Simulation summary

With HSE06 ΔSCF on r²SCAN geometries, we obtain for a Zn atom (neighbours O at 1.88, 1.99 and 2.05 Å; H at 1.66 Å; nearest metal In at 3.01 Å; 1.66 Å from the defect) at an O vacancy holding one H (charge +1; as H on metal; the missing O was bonded to 3 In and 1 Zn; nearest metals Zn at 1.8 Å, In at 2.1 Å, In at 2.4 Å, In at 2.5 Å and Ga at 3.6 Å) in glassy InGaZnO4 (remark: not checked against measurements; a learned potential made the glass; without the cell's charged background, about 0.2 eV higher per unit of positive charge) a core-level Zn 2p binding-energy shift (relative to its element's mean in the defect-free film) of 0.38 eV.